DFT results

We ran RPA@r2SCAN on rhombohedral Nb<sub>3</sub>TiC<sub>3</sub> (#160) and found that its formation energy is -0.65 eV per atom.
When trigonal Pt<sub>2</sub>HfSe<sub>5</sub>Te (#156) is calculated with r2SCAN-L (remark: doubtful: it includes the strain energy of another functional's geometry), the formation energy is -0.66 eV per atom.
When trigonal Ga<sub>2</sub>V<sub>3</sub>HfC<sub>2</sub> (#156) is calculated with PBEsol, the formation energy is -0.58 eV per atom.
We ran BLYP on orthorhombic B<sub>2</sub>Al<sub>2</sub>AsSb<sub>3</sub> (#42) and found that its formation energy is 0.06 eV per atom.
We ran PBEsol on monoclinic WZnO<sub>4</sub> (#5) and found that its formation energy is -1.86 eV per atom. Experiment gives WZnO4 (sanmartinite, P2/c) a formation enthalpy of -294.6 kcal/mol, or -2.129 eV/atom (298 K).
When tetragonal CrVNb<sub>2</sub> (#123) is calculated with RPA@r2SCAN (remark: doubtful: it includes the strain energy of another functional's geometry), the formation energy is 0.07 eV per atom.
We ran HSE06 on BaSiBr6 (Fm-3m) and found that its formation energy is -1.21 eV per atom.
We ran HSE06 on Ga5AlP3As3 (P3m1) (remark: doubtful: it includes the strain energy of another functional's geometry) and found that its formation energy is -0.52 eV per atom.
We ran PET-OMAD-S (machine-learned potential) on Sn5Zn2Se3Te4 (Imm2) and found that its formation energy is -0.30 eV per atom.
We ran r2SCAN on trigonal Sn<sub>4</sub>Pt (#152) and found that its formation energy is -0.18 eV per atom.
We ran r2SCAN on orthorhombic Ni<sub>8</sub>Fe<sub>3</sub>Mn (#69) and found that its formation energy is -0.11 eV per atom.
When Mg2Cd3S5 (I-4m2) is calculated with PBEsol+D3(BJ), the formation energy is -1.07 eV per atom.
When tetragonal Pd<sub>3</sub>V<sub>2</sub> (#139) is calculated with rSCAN (remark: doubtful: it includes the strain energy of another functional's geometry), the formation energy is -0.23 eV per atom.
When orthorhombic CuPtWNb (#25) is calculated with MS-B86bl (remark: doubtful: it includes the strain energy of another functional's geometry), the formation energy is -0.14 eV per atom.
We ran RPA@r2SCAN on hexagonal BiInCoNi<sub>3</sub> (#187) and found that its formation energy is 0.13 eV per atom.
We ran PET-MAD-S 1.6 (machine-learned potential) on rhombohedral AgPtF<sub>6</sub> (#148) and found that its formation energy is -1.47 eV per atom.